| compound | case | theory | remark | result |
|---|---|---|---|---|
| Si2H6 on the Si/Ti-terminated C54 TiSi2(131) surface (a < b < c setting) | - | rev-vdW-DF2 | this method missed its lab check | adsorption energy (negative values indicate binding) -1.72 eV; formation energy w.r.t. SiH4(g) + H2(g) -1.61 eV |
| XeF2 adsorbed on OH-terminated amorphous Al2O3 (7.2 OH nm⁻²) | coverage 0.90 per nm², intact | ωB97M-V//r2SCAN+rVV10 | not checked against measurements; one small patch, and a learned potential made the glass; the surface is metastable, as it has a lower form; at best metastable, as a reacted form is lower in r2SCAN+rVV10 | E_ads (negative for stable adsorption) -0.97 eV |
| SiH2Cl2 adsorbed on bare θ-TaN(0001), ending in Ta | coverage 1.12 per nm², intact | r2SCAN+rVV10 | this method missed its lab check; the surface is metastable, as it has a lower form; at best metastable, as a reacted form is lower in r2SCAN+rVV10 | E_ads (negative for stable adsorption) -3.43 eV |
| SiH(NMe2)3 adsorbed on β-Si3N4(0001) with 6.0 NH2 and 6.0 NH per nm² | coverage 0.67 per nm², intact | r2SCAN+rVV10 | not checked against measurements | E_ads (negative for stable adsorption) -0.71 eV |
| α-cristobalite SiO2(101) with 4.9 NH2 per nm² and adsorbed SiCl4 | coverage 0.61 per nm², intact | RPA+rSE@PBEsol//r2SCAN+rVV10 | not checked against measurements; the surface is metastable, as it has a lower form | E_ads (negative for stable adsorption) -0.51 eV |
| Mo(CO)6 on an amorphous Si2N2O substrate functionalized with NH2 (1.7/nm²), OH (3.4/nm²) and NH (3.4/nm²) | coverage 0.85 per nm², intact | RPBE-D3//r2SCAN+rVV10 | not checked against measurements; one small patch, and a learned potential made the glass; the surface is metastable, as it has a lower form | E_ads (negative for stable adsorption) -0.58 eV |
| AlHMe2 adsorbed on Ru(0001), with a full layer of H in fcc hollows | coverage 0.99 per nm², intact | rev-vdW-DF2 | not checked against measurements; counts from the monomer, though the vapour can be largely dimers; a bond of the surface opens | E_ads (negative for stable adsorption) -1.08 eV |
| atomic Cl adsorbed on Mo/Si-terminated tetragonal MoSi2(110) | - | r2SCAN+rVV10//rev-vdW-DF2 | the same calculation in rev-vdW-DF2 missed its lab check | adsorption energy (negative values indicate binding) -3.75 eV; formation energy w.r.t. HCl(g) + H2(g) -1.48 eV |
| N2 on the pristine bixbyite Y2O3 (111) surface | coverage 0.52 per nm², intact | RPBE-D3//r2SCAN+rVV10 | - | E_ads (negative for stable adsorption) -0.23 eV |
| AlH2(acac) adsorbed on Al-terminated θ-CuAl2(001) | acac: acetylacetonate | r2SCAN+rVV10//rev-vdW-DF2 | the same calculation in rev-vdW-DF2 missed its lab check; the surface itself rearranges | adsorption energy (negative values indicate binding) -2.51 eV; E_form using solid Al and CH4, H2O and H2 gases as references 2.41 eV |
| SnCl4 on mono-Cl-terminated Si(100)-(2×1), both dimer atoms carrying one Cl each | coverage 0.85 per nm², intact | rev-vdW-DF2//r2SCAN+rVV10 | not checked against measurements | E_ads (negative for stable adsorption) -0.29 eV |
| pyridine adsorbed on TiN(111), with a full layer of O in the places of the next N | coverage 1.08 per nm², intact | RPA@PBEsol//r2SCAN+rVV10 | not checked against measurements; an idealized termination; a bond of the surface opens | E_ads (negative for stable adsorption) -0.68 eV |